Computed values

Crystal; Method; Gate voltage [V]; Capacitance-equivalent thickness [nm]
F|Si3|H at +1.5% strain with 10×10¹² electrons per cm²; our DFT code (LDA, rigid bands); -0.549; 1.87
H|Si1Ge1|CH3 at −1.5% strain with 25×10¹² electrons per cm²; VASP (PBE, rigid bands); 3.26; 1.65
CN|Si1Ge2Si1|H at +0.5% strain with 18×10¹² electrons per cm²; VASP (PBE, rigid bands); -1.51; 1.80
CH3|Si2|Cl at +1.5% strain with 15×10¹² electrons per cm²; VASP (PBE, rigid bands); 2.98; 1.65